{"formula": "a-InGaZnO4 at a low density of 5.53 g/cm³", "case": "Ga atom (bonded to 4 O; 3.32 Å from the defect) at an O vacancy (charge +2; the missing O was bonded to 2 In and 2 Ga; nearest metals In at 2.3 Å, Ga at 2.5 Å, In at 2.6 Å, Ga at 3.0 Å and Ga at 3.3 Å)", "xc": "HSE06 on r2SCAN geometries", "remark": "such values missed their lab check; a learned potential made the glass", "nuclear quadrupole coupling constant C_Q of ⁷¹Ga [MHz]": -21.7}
{"formula": "amorphous Ga-Zn-O with Ga:Zn = 5:1", "case": "Ga atom (with a share of the trapped electrons; neighbours O at 1.86, 1.88 and 1.93 Å; nearest metal Ga at 2.45 Å; 1.53 Å from the defect) at an O vacancy (charge 0; the missing O was bonded to 3 Ga; nearest metals Ga at 1.5 Å, Ga at 1.9 Å, Ga at 2.5 Å, Ga at 3.1 Å and Ga at 3.5 Å)", "xc": "LAK on r2SCAN geometries", "remark": "such values missed their lab check; a learned potential made the glass; the sign means little, as η is near 1", "nuclear quadrupole coupling constant C_Q of ⁷¹Ga [MHz]": 17.7, "η_Q": 0.97}
{"formula": "amorphous indium gallium zinc oxide with an atomic ratio of In:Ga:Zn = 1:3:6", "case": "Ga atom (bonded to 4 O; to 5 O without the defect; 2.26 Å from the defect) at an O vacancy holding one H (charge +1; as H on metal; the missing O was bonded to 2 Ga and 2 Zn; nearest metals Ga at 1.8 Å, Ga at 2.3 Å, Zn at 2.3 Å, Zn at 2.5 Å and Zn at 3.2 Å)", "xc": "HSE06 on r2SCAN geometries", "remark": "such values missed their lab check; a learned potential made the glass", "nuclear quadrupole coupling constant C_Q of ⁷¹Ga [MHz]": 11.0}
{"formula": "amorphous indium gallium zinc oxide with an atomic ratio of In:Ga:Zn = 1:3:2", "case": "Ga atom (bonded to 4 O; 3.96 Å from the defect) at an O vacancy holding one H (charge -1; as H on metal; the missing O was bonded to 1 In, 1 Ga and 1 Zn; nearest metals Zn at 1.8 Å, In at 2.3 Å, Ga at 2.8 Å, Zn at 3.2 Å and Ga at 3.5 Å)", "xc": "r2SCAN", "remark": "such values missed their lab check; a learned potential made the glass; metals trap two of the electrons, and in HSE06 such forms are almost never as stable as charge +1; includes a lasting rearrangement of the glass", "nuclear quadrupole coupling constant C_Q of ⁷¹Ga [MHz]": -28.2, "η_Q": 0.12}
{"formula": "Ga2O3 in the amorphous state", "case": "Ga atom (bonded to 5 O; 3.82 Å from the defect) at an O vacancy (charge +2; the missing O was bonded to 3 Ga; nearest metals Ga at 2.4 Å, Ga at 2.5 Å, Ga at 2.6 Å, Ga at 3.5 Å and Ga at 3.5 Å)", "xc": "r2SCAN", "remark": "such values missed their lab check; a learned potential made the glass; includes a lasting rearrangement of the glass", "nuclear quadrupole coupling constant C_Q of ⁷¹Ga [MHz]": -14.8, "η_Q": 0.51}
{"formula": "amorphous indium gallium zinc oxide with an atomic ratio of In:Ga:Zn = 1:2:1", "case": "Ga atom (bonded to 4 O; 3.79 Å from the defect) at an O vacancy holding two H (charge 0; as two H on metals; the missing O was bonded to 3 In; nearest metals In at 2.1 Å, In at 2.1 Å, In at 2.1 Å, Ga at 3.2 Å and Zn at 3.7 Å)", "xc": "HSE06 on r2SCAN geometries", "remark": "such values missed their lab check; a learned potential made the glass; the sign means little, as η is near 1", "nuclear quadrupole coupling constant C_Q of ⁷¹Ga [MHz]": 19.0}
{"formula": "amorphous indium gallium zinc oxide with an atomic ratio of In:Ga:Zn = 2:3:1", "case": "Ga atom (bonded to 4 O; 3.40 Å from the defect) at interstitial H (charge +1; as a hydroxyl; nearest metals Ga at 2.4 Å, Ga at 2.5 Å, Ga at 2.8 Å, Ga at 2.8 Å and In at 3.2 Å)", "xc": "r2SCAN", "remark": "such values missed their lab check; a learned potential made the glass", "nuclear quadrupole coupling constant C_Q of ⁷¹Ga [MHz]": -27.1, "η_Q": 0.69}
{"formula": "amorphous In-Ga-O with In:Ga = 1:1", "case": "Ga atom (bonded to 5 O; 2.95 Å from the defect) at an O vacancy holding two H (charge 0; as two H on metals; the missing O was bonded to 1 In and 2 Ga; nearest metals Ga at 1.9 Å, Ga at 2.0 Å, In at 2.2 Å, In at 3.2 Å and Ga at 3.2 Å)", "xc": "HSE06 on r2SCAN geometries", "remark": "such values missed their lab check; a learned potential made the glass", "nuclear quadrupole coupling constant C_Q of ⁷¹Ga [MHz]": -11.9}
{"formula": "amorphous indium gallium zinc oxide with an atomic ratio of In:Ga:Zn = 2:1:1", "case": "Ga atom (bonded to 4 O; 3.48 Å from the defect) (the higher in coupling of 2 such) at interstitial H (charge +1; as a hydroxyl; nearest metals Zn at 2.3 Å, Zn at 2.3 Å, In at 2.6 Å, Ga at 2.8 Å and In at 3.0 Å)", "xc": "HSE06 on r2SCAN geometries", "remark": "such values missed their lab check; a learned potential made the glass", "nuclear quadrupole coupling constant C_Q of ⁷¹Ga [MHz]": 7.6}